DFT results

Calculations on BiGaSnTe [R3m] with rVV10 yield a C13 of 15.46 GPa, a C33 of 42.22 GPa, a C44 of 7.04 GPa and a Poisson's ratio from the Hill-averaged bulk and shear moduli of 0.322.
Calculations on Ru3Rh4Co7 [P3m1, trigonal] with PBEsol yield a C13 of 160.0 GPa, a C33 of 465.1 GPa, a C44 of 107.0 GPa, a max. atomic spin moment m_s of 1.749 Bohr magnetons and a Poisson's ratio from the Hill-averaged bulk and shear moduli of 0.288.
With PBEsol, we obtain for Fe2Co3Ge [P-3m1, trigonal] a C13 of 122.6 GPa, a C33 of 388.5 GPa, a C44 of 75.95 GPa, a max. atomic spin moment m_s of 2.796 Bohr magnetons, a Poisson's ratio from the Hill-averaged bulk and shear moduli of 0.317 and an aggregate compressional wave velocity V_P of 6.073 km/s.
Calculations on Ir3Co11 [P-6m2, hexagonal] with r2SCAN yield a C13 of 144.2 GPa, a C33 of 422.6 GPa, a C44 of 88.19 GPa, a max. atomic spin moment m_s of 2.070 Bohr magnetons and a Poisson's ratio from the Hill-averaged bulk and shear moduli of 0.322.
With PBEsol, we obtain for Mg2Co2Ge [P4/mbm, tetragonal] a C13 of 52.16 GPa, a C33 of 166.4 GPa, a C44 of 53.22 GPa, a max. atomic spin moment m_s of 0.116 Bohr magnetons and a Poisson's ratio from the Hill-averaged bulk and shear moduli of 0.291.
With PBEsol, we obtain for Hf2CrIn [P4/mmm, tetragonal] a C13 of 111.0 GPa, a C33 of 142.9 GPa, a C44 of 66.13 GPa, a Poisson's ratio from the Hill-averaged bulk and shear moduli of 0.320, an aggregate compressional wave velocity V_P of 4.129 km/s and an isotropic aggregate V_S of 2.125 km/s.
With PBEsol, we obtain for Hf2NbGa [P4/mmm, tetragonal] a C13 of 98.20 GPa, a C33 of 168.9 GPa, a C44 of 69.12 GPa, a Poisson's ratio from the Hill-averaged bulk and shear moduli of 0.336, an aggregate compressional wave velocity V_P of 4.077 km/s and an isotropic aggregate V_S of 2.027 km/s.
With rVV10, we obtain for In2ZrF6 [P-3m1, trigonal] a C13 of 13.05 GPa, a C33 of 29.62 GPa, a C44 of 16.44 GPa and a Poisson's ratio from the Hill-averaged bulk and shear moduli of 0.325.
With PBEsol, we obtain for LaScPd2 [P4/mmm] a C13 of 81.36 GPa, a C33 of 147.5 GPa, a C44 of 19.36 GPa, a Poisson's ratio from the Hill-averaged bulk and shear moduli of 0.384, an aggregate compressional wave velocity V_P of 3.955 km/s and an isotropic aggregate V_S of 1.717 km/s.
Calculations on Fe2Al3 [I4/mmm, tetragonal] with PBEsol yield a C13 of 114.9 GPa, a C33 of 223.1 GPa, a C44 of 142.2 GPa, a max. atomic spin moment m_s of 0.122 Bohr magnetons, a Poisson's ratio from the Hill-averaged bulk and shear moduli of 0.237 and an aggregate compressional wave velocity V_P of 7.607 km/s.
With PBEsol, we obtain for ZrCo2P2 [I4/mmm, tetragonal] a C13 of 156.7 GPa, a C33 of 358.2 GPa, a C44 of 106.0 GPa, a max. atomic spin moment m_s of 0.494 Bohr magnetons, a Poisson's ratio from the Hill-averaged bulk and shear moduli of 0.279 and an aggregate compressional wave velocity V_P of 7.093 km/s.
With PBEsol, we obtain for Pb3SnO6 [R-3, rhombohedral] a C13 of 56.73 GPa, a C33 of 157.1 GPa, a C44 of 51.20 GPa, a Poisson's ratio from the Hill-averaged bulk and shear moduli of 0.294, an aggregate compressional wave velocity V_P of 4.227 km/s and an isotropic aggregate V_S of 2.284 km/s.
Calculations on Cr2Rh3Zn [P4/mmm, tetragonal] with r2SCAN yield a C13 of 175.7 GPa, a C33 of 238.9 GPa, a C44 of 123.2 GPa, a max. atomic spin moment m_s of 2.742 Bohr magnetons and a Poisson's ratio from the Hill-averaged bulk and shear moduli of 0.335.
Calculations on Ca4N2ClI [R-3m, rhombohedral] with PBEsol yield a C13 of 26.94 GPa, a C33 of 104.2 GPa, a C44 of 31.95 GPa, a Poisson's ratio from the Hill-averaged bulk and shear moduli of 0.232, an aggregate compressional wave velocity V_P of 5.570 km/s and an isotropic aggregate V_S of 3.291 km/s.
Calculations on Rh4Co5 [I4/mmm, tetragonal] with PBEsol yield a C13 of 192.4 GPa, a C33 of 351.9 GPa, a C44 of 173.3 GPa, a max. atomic spin moment m_s of 1.620 Bohr magnetons, a Poisson's ratio from the Hill-averaged bulk and shear moduli of 0.284 and an aggregate compressional wave velocity V_P of 6.090 km/s.
With PBEsol, we obtain for CrPd2Au [P4/mmm, tetragonal] a C13 of 155.2 GPa, a C33 of 252.7 GPa, a C44 of 105.0 GPa, a max. atomic spin moment m_s of 3.158 Bohr magnetons, a Poisson's ratio from the Hill-averaged bulk and shear moduli of 0.316 and an aggregate compressional wave velocity V_P of 4.700 km/s.